Computed values

- zinc-blende silicon carbide, carbon divacancy (V_C–V_C), 3C polytype, charge +1, spin 1/2, about Cs symmetry, nucleus: Si with 4 C at 1.88 to 1.90 Å, 3.06 Å from the atom with the most spin, mean of 2 alike: hybrid DFT (HSE06) (remark: the isotropic part lacks core polarization) isotropic HFCC of ²⁹Si -7.98 MHz, anisotropic HF interaction constant b for ²⁹Si (defined by A∥ = a + 2b) -1.21 MHz
- diamond cubic Si (space group Fd-3m), Al on Si's site next to interstitial O, charge 0, spin 1/2, about Cs symmetry, nucleus: Si with 4 Si at 2.35 to 2.36 Å, 5.74 Å from the atom with the most spin: PBEsol on HSE06 geometries (remark: this charge is never the stable one; probably depends on the cell's size; sensitive to the k-mesh; the isotropic part lacks core polarization) isotropic HFCC of ²⁹Si -6.06 MHz, anisotropic HF interaction constant b for ²⁹Si (defined by A∥ = a + 2b) -1.40 MHz
- beta-silicon nitride (space group #176), H interstitial neighboring a C substitutional on N (H_i–C_N), charge -1, spin 1/2, on the N site with 3 Si at a mean 1.74 Å, about Cs symmetry, nucleus: Si with 4 N at 1.70 to 1.73 Å, 3.12 Å from the atom with the most spin: r²SCAN on HSE06 geometries (remark: this charge is never the stable one; the isotropic part lacks core polarization) isotropic HFCC of ²⁹Si -134 MHz, anisotropic HF interaction constant b for ²⁹Si (defined by A∥ = a + 2b) -6.10 MHz
- zinc-blende SiGe, F interstitial neighboring a Ge vacancy (F_i–V_Ge), an ordered alloy, charge -2, spin 1/2, about Cs symmetry, nucleus: Si with 1 F at 1.62 Å and 3 Si at 2.33 to 2.34 Å, part of the defect, 4.12 Å from the atom with the most spin: r²SCAN on HSE06 geometries (remark: the isotropic part lacks core polarization) isotropic HFCC of ²⁹Si -0.82 MHz, anisotropic HF interaction constant b for ²⁹Si (defined by A∥ = a + 2b) -0.50 MHz
- alpha-quartz SiO2 (space group P3221), Al on Si's site next to a vacancy of O, charge 0, spin 1/2, about C1 symmetry, nucleus: Si with 3 O at 1.60 to 1.61 Å, with the most spin: hybrid DFT (HSE06) (remark: this charge is never the stable one; the isotropic part lacks core polarization) isotropic HFCC of ²⁹Si -712 MHz, anisotropic HF interaction constant b for ²⁹Si (defined by A∥ = a + 2b) -45.1 MHz
- sinoite (disilicon dinitride oxide), Si vacancy neighboring antisite O on the N sublattice (V_Si–O_N), charge -2, spin 1/2, about C1 symmetry, nucleus: Si with 1 O at 1.63 Å and 3 N at 1.66 to 1.73 Å, 1.66 Å from the atom with the most spin: DD-PBE0 on HSE06 geometries (remark: the isotropic part lacks core polarization) isotropic HFCC of ²⁹Si 27.8 MHz, anisotropic HF interaction constant b for ²⁹Si (defined by A∥ = a + 2b) -1.92 MHz